Simulation summary

At the rev-vdW-DF2 level, the band of the antisymmetric C-H stretch of CH3 bonded to O (6 modes per cell) at the reacting site after the step O-H* + Si(nPr)(OMe)3 → O-Si(OMe)3* + C3H8 on α-cristobalite SiO2(101) with 4.9 single silanols per nm² (1.6 nm² cell) (remark: the product may have lower forms) shows an average bond length for the stretching mode of 1.100 Å.